Calculated properties

[rev-vdW-DF2//r2SCAN+rVV10] W (110), bare, reaction Mo(PhEt)2 → C16H19Mo* + H* (by C-H scission; Mo(PhEt)2 = bis(ethylbenzene)molybdenum) at a full inhibitor layer of acetic acid (bound by AcOH → C2H3O2* + ½ H2; 7.4 per nm²), less one molecule per cell,, cell footprint 1.48 nm² (remark: not checked against measurements; an unconfirmed saddle): transition-state energy relative to the separated reactants = 1.72 eV, reaction barrier from the adsorbed state = 2.24 eV, change in transition-state energy due to the inhibitor (inhibited − uninhibited, most favorable site on each) = 4.97 eV